Simulation summary

* Ba8Ag2Ge (Cm): r2SCAN meta-GGA magnetic moment 0.13 μB per atom
* La2InGa2 (Cmmm): r2SCAN meta-GGA volume 26.5 Å³ per atom
* Mg(HF2)2 (Fddd): r2SCAN meta-GGA distance to the next valence band 0.07 eV
* HfFeRh4Zn2 (P4/mmm): r2SCAN meta-GGA permittivity at 633 nm (ε1) 6.5, permittivity at 633 nm (ε2) 25
* Ac4AgO7 (C2/m): r2SCAN meta-GGA wavelength (dip in reflectance) 740 nm, reflectance (dip in reflectance) 11 %
* Hf4CoZn3 (P4/mmm): r2SCAN + SOC magnetic anisotropy constant 0.87 MJ/m³, magnetic anisotropy energy 0.75 meV per magnetic atom, spin magnetisation 0.11 T
* La4NiSe3 (P2/c): r2SCAN+rVV10 resistivity times mean free path along worst axis 57.0 ×10⁻¹⁶ Ω m²
* Ni2Cu13 (P-1): r2SCAN meta-GGA volume 11.3 Å³ per atom
* RbGeSbO5 (Pna21): r2SCAN meta-GGA formation energy -1.83 eV per atom
* RbNaF2 (P4/nmm): r2SCAN + SOC valence spin splitting 0.00 meV, valence spin splitting coefficient α 0.00 eV Å, conduction spin splitting 0.00 meV, conduction spin splitting coefficient α 0.00 eV Å
* TlCaSbI6 (P312): r2SCAN+rVV10 field gradient Vzz (Sb) -0.171 ×10²¹ V/m², field gradient's asymmetry (Sb) 0.00, quadrupole coupling size (Sb) 2.25 MHz, highest NQR line (Sb) 0.675 MHz, field gradient Vzz (I) 37.2 ×10²¹ V/m², field gradient's asymmetry (I) 0.54
* Mg6ZrO8 (Fm-3m): r2SCAN meta-GGA field gradient Vzz (Mg) 0.071 ×10²¹ V/m², field gradient's asymmetry (Mg) 0.15, quadrupole coupling size (Mg) 0.342 MHz, highest NQR line (Mg) 0.102 MHz, field gradient Vzz (Zr) 0.00 ×10²¹ V/m²